1. hexagonal UIrSn (P-62m, no. 189): LDA magnetization M 0.7 μB/atom
2. tetragonal CaGa₄ (I4/mmm, no. 139), (100)-oriented surface, 6.5 Å thick layer: r2SCAN+D3(BJ)-ATM electron work function 4.1 eV
3. trigonal VWAl (P3m1, no. 156), (11-20)-oriented surface, 4.3 Å thick layer: GGA-PBEsol electron work function 4.7 eV
4. orthorhombic Au₅Ag (Amm2, no. 38), Vac_Au⁰ (site 2 of 5), supercell of 36 atoms, under silver-rich conditions: PET-OMat-S (machine-learned potential) defect formation energy 0.4 eV
5. 2H-SnS2 (P-3m1), Ta substituting for Sn, 1 in 9: r2SCAN+D3(BJ) substitutional energy -1.2 eV
6. tetragonal Nb₂Pd₉Bi (P4/mmm, no. 123), Sc_Nb, 1 in every 4 substituted: HSE12s DOS within ~0.4 eV of EF 0.390 states/eV per atom
7. TiSe2S (P21/m): HSE06+D3 calculated band gap 0.6 eV
8. monoclinic LiSeAsS (Pm, no. 6), Li_S⁰, 48-atom simulation cell: r²SCAN max. displacement of host atoms 0.673 Å
9. wurtzite CdSe (P63mc), (10-10) surface, 7.5 Å film: vdW-DF2 conduction band minimum below the vacuum level 4.6 eV; vs experiment: CdSe (P63mc): electron affinity 4.95 eV (approximate value)
10. trigonal ZrMo₃S₅Te₃ (P3m1, no. 156), Sᵢ⁰, 36-atom supercell, elemental reference states: MACE-MPA-0 (machine-learned potential) (remark: doubtful: it includes the strain energy of another functional's geometry) defect formation energy 0.2 eV
11. Mg3WRh4 (I4/mmm), (100) surface, 4.3 Å film: WC (remark: doubtful: it includes the strain energy of another functional's geometry) surface energy γ 1.9 J/m^2
12. monoclinic W₂Mo₃S₄Se₆ (Cm, no. 8), S_Se⁰ (site 6 of 6), 30-atom simulation cell: r2SCAN+D3(BJ) calculated max. energy gap near EF 1.031 eV, calculated E_LUMO − E_HOMO 1.031 eV
13. Sb4SiSe7S (R3m): r²SCAN formation energy per atom -0.3 eV/atom
14. hexagonal FeNiGe, (10-10)-oriented surface, 10.4 Å thick layer: PET-OMat-S (machine-learned potential) (remark: not the ground state) surface energy γ 1.4 J/m^2
15. monoclinic Mg₂Nb₂O₇ (C2/m, no. 12): HSE calculated Eg (direct) 5.277 eV
16. orthorhombic Mg₅YPt (Cmcm, no. 63), Cu_Mg (10-fold site), 1 in every 30 substituted: AM05 DOS within ~0.4 eV of EF 0.481 states/eV per atom
17. GaAlBP3 (P3m1), Te substituting for P (next to 1 B), 1 in 27: HSE calculated max. energy gap near EF 1.602 eV, calculated E_LUMO − E_HOMO 0.000 eV
18. monoclinic Ge₂Sb₄STe₇ (Pm, no. 6): MS1 calculated Eg (direct) 0.254 eV
19. monoclinic ScSbS₃ (P2₁/m, no. 11), 2D sheet, 2 ML: LDA harmonic average of the effective mass of holes over crystal directions 0.716 m_e
20. monoclinic Sn₂Ge₅ (Cm, no. 8): r²SCAN DOS within ~0.4 eV of EF 0.062 states/eV per atom
21. Al2GeS (I-42d), As substituting for Ge, 1 in 8: r²SCAN a-axis length 5.551 Å, unit-cell parameter c 11.26 Å, average bond length at the dopant site (4 nearest neighbors) 2.465 Å, atomic volume change ΔΩ/Ω0 -0.642 %
22. LaZn2In, (001) film, about 8 Å thick (on the ordered crystal's own axes), with Al for the outermost In: HSE DOS within ~0.2 eV of EF 0.484 states/eV per atom
23. tetragonal Cs₂AlHF₄ (P4/mmm, no. 123): GGA-PBEsol θD^el 241.9 K
24. monoclinic TaW₃Si₈ (C2/m, no. 12), (001)-oriented surface, 11.9 Å thick layer: GGA-PBEsol calculated band gap 0.0 eV
25. trigonal Co₂PtTe₆ (P-31m, no. 162), (10-10)-oriented surface, 11.6 Å thick layer: PET-OMat-S (machine-learned potential) surface energy γ 0.7 J/m^2
26. tetragonal LaZr₂Ir₂ (I4/mmm, no. 139): BEEF-vdW DOS within ~0.2 eV of EF 0.781 states/eV per atom
27. rhombohedral Y₄TeSe₂ (R-3m, no. 166), Vac_Se⁰, 28-atom simulation cell: rev-vdW-DF2 DOS within ~0.4 eV of EF 0.704 states/eV per atom
28. triclinic MoReSn₂S₈ (P1, no. 1), Sb_Sn (site 1 of 2), 1 in every 6 substituted: optB88-vdW DOS within ~0.4 eV of EF 0.332 states/eV per atom
29. Ta4Co5Sb5 (I-4), neutral Ta vacancy, 28-atom cell: LAK net spin magnetic moment per cell 3 Bohr magnetons, largest atomic spin magnetic moment 1.224 Bohr magnetons
30. SrAg2Te2 (C2/c), (110) surface, 9.7 Å film: r2SCAN+D3(BJ)-ATM ionization energy 4.7 eV
31. Zn2SSe (P1), Cd substituting for Zn (site 3 of 8), 1 in 16: r²SCAN a-axis length 3.927 Å, b 7.538 Å, unit-cell parameter c 12.22 Å, average bond length at the dopant site (4 nearest neighbors) 2.543 Å
32. tetragonal YMn₂Si₂ (I4/mmm, no. 139), (100)-oriented surface, 3.8 Å thick layer: HSE (remark: doubtful: it includes the strain energy of another functional's geometry) surface energy γ 1.6 J/m^2